Ba2MgSn3 (Cm, no. 8)
functional: r²SCAN
average QTAIM charge of Ba: 1.23 e
average QTAIM charge of Mg: 1.29 e
average QTAIM charge of Sn: -1.25 e